{"formula": "trigonal GaAl2N3", "sg": "P3m1", "case": "neutral missing aluminum atom (site 4 of 4), 48-atom supercell", "xc": "GGA-PBEsol", "mean outward relaxation of the nearest neighbours around the defect [Å]": 0.214, "maximum change in position of a host atom [Å]": 0.249}
{"formula": "monoclinic In6Se5S", "sg": "Cm", "case": "neutral missing selenium atom (site 3 of 5), 36-atom supercell", "xc": "PBE+D3(BJ)", "mean outward relaxation of the nearest neighbours around the defect [Å]": -0.320, "maximum change in position of a host atom [Å]": 0.363}
{"formula": "tetragonal ditantalum silicide", "sg": "I4/mcm", "case": "neutral missing silicon atom, 24-atom supercell", "xc": "DFT-LDA", "mean outward relaxation of the nearest neighbours around the defect [Å]": -0.067, "maximum change in position of a host atom [Å]": 0.075}
{"formula": "beta-Si3N4", "sg": "P63/m", "case": "neutral N vacancy (site 1 of 2), 28-atom cell", "xc": "GGA-PBEsol", "mean outward relaxation of the nearest neighbours around the defect [Å]": -0.102, "maximum change in position of a host atom [Å]": 0.201}
{"formula": "α-anhydrous magnesium sulfate", "case": "neutral antisite magnesium on the sulfur sublattice, 36-atom supercell", "xc": "r²SCAN", "mean outward relaxation of the nearest neighbours around the defect [Å]": 0.413, "maximum change in position of a host atom [Å]": 0.491}
{"formula": "trigonal ScAl3O6", "sg": "P-3m1", "case": "neutral antisite aluminum on the scandium sublattice, 40-atom supercell", "xc": "GGA-PBEsol", "mean outward relaxation of the nearest neighbours around the defect [Å]": -0.131, "maximum change in position of a host atom [Å]": 0.135}
{"formula": "Zr4CN3", "sg": "C2/m", "case": "neutral C-on-N antisite (site 2 of 2), 32-atom cell", "xc": "r²SCAN", "mean outward relaxation of the nearest neighbours around the defect [Å]": -0.001, "maximum change in position of a host atom [Å]": 0.031}
{"formula": "In2Al2P3As", "sg": "Pmm2", "case": "neutral P vacancy (site 2 of 2), 32-atom cell", "xc": "r²SCAN", "mean outward relaxation of the nearest neighbours around the defect [Å]": -0.121, "maximum change in position of a host atom [Å]": 0.462}
{"formula": "Mg4ZnO5", "sg": "R-3m", "case": "neutral O vacancy (site 2 of 3), 40-atom cell", "xc": "GGA-PBEsol", "mean outward relaxation of the nearest neighbours around the defect [Å]": 0.014, "maximum change in position of a host atom [Å]": 0.016}
{"formula": "hexagonal Pd2BiSb", "sg": "P-6m2", "case": "neutral antisite antimony on the palladium sublattice, 32-atom supercell", "xc": "GGA-PBE", "mean outward relaxation of the nearest neighbours around the defect [Å]": 0.133, "maximum change in position of a host atom [Å]": 0.200}
{"formula": "monoclinic tungsten diarsenide", "sg": "C2/m", "case": "neutral missing arsenic atom (6-fold site), 36-atom supercell", "xc": "GGA-PBE", "mean outward relaxation of the nearest neighbours around the defect [Å]": -0.046, "maximum change in position of a host atom [Å]": 0.225}
{"formula": "Sn2GeSeTe2", "sg": "P3m1", "case": "neutral Sn-on-Se antisite, 24-atom cell", "xc": "GGA-PBEsol", "mean outward relaxation of the nearest neighbours around the defect [Å]": -0.017, "maximum change in position of a host atom [Å]": 0.117}
{"formula": "hexagonal tungsten mononitride", "sg": "P63mc", "case": "neutral missing tungsten atom, 36-atom supercell", "xc": "GGA-PBE", "mean outward relaxation of the nearest neighbours around the defect [Å]": 0.067, "maximum change in position of a host atom [Å]": 0.267}
{"formula": "orthorhombic TiNbO4", "sg": "Cmmm", "case": "neutral missing niobium atom, 24-atom supercell", "xc": "DFT-LDA", "mean outward relaxation of the nearest neighbours around the defect [Å]": 0.121, "maximum change in position of a host atom [Å]": 0.245}
{"formula": "AlGa2As3", "sg": "Cm", "case": "neutral As vacancy (next to 2 Al and 2 Ga), 36-atom cell", "xc": "r²SCAN", "mean outward relaxation of the nearest neighbours around the defect [Å]": -0.230, "maximum change in position of a host atom [Å]": 0.372}
{"formula": "KRbSn2O3", "sg": "R-3m", "case": "neutral K-on-Rb antisite, 28-atom cell", "xc": "DFT-LDA", "mean outward relaxation of the nearest neighbours around the defect [Å]": -0.074, "maximum change in position of a host atom [Å]": 0.083}